## WPd12Sn3 (space group P4/mmm, No. 123)
HISS results
density of states within about 0.4 eV of the Fermi energy: 0.381 states/eV per atom

## ordered W0.25Mo0.75 (space group P4/mmm, No. 123), W_Mo× (next to 4 Mo and 4 W), 32-site supercell
r2SCAN results
density of states within about 0.4 eV of the Fermi energy: 0.562 states/eV per atom

## Y4CTe2 (space group P-1, No. 2)
BEEF-vdW results
density of states within about 0.4 eV of the Fermi energy: 0.686 states/eV per atom

## AuCu3Sn2Bi2 (space group P3m1, No. 156), Bi_i×, 32-site supercell
PBEsol results
density of states within about 0.4 eV of the Fermi energy: 0.353 states/eV per atom